Computed values

NbFe4Al8 (I4/mmm, tetragonal), j: 0.4, double counting: fixed, bands: pbesol, kelvin: 600 | PBEsol+DMFT at 600 K with J = 0.4 eV and a fixed double counting, paramagnetic | band gap of the paramagnetic state from DMFT: 0.0 eV | DMFT mass renormalization: 1.69 | Sommerfeld coefficient γ per formula unit from DMFT: 102.1 mJ/(mol K²) | DMFT long-time local moment along one axis in the paramagnetic state, maximum over sites: 0.56 μB | maximum DMFT instantaneous local moment √⟨m_z²⟩: 1.75 μB
Li8LuScTi4Te13 (P3m1, trigonal) | r2SCAN+DMFT at 600 K with a fixed double counting, paramagnetic | band gap of the paramagnetic state from DMFT: 0.0 eV | maximum DMFT instantaneous local moment √⟨m_z²⟩: 1.78 μB | DMFT long-time local moment along one axis in the paramagnetic state, maximum over sites: 1.16 μB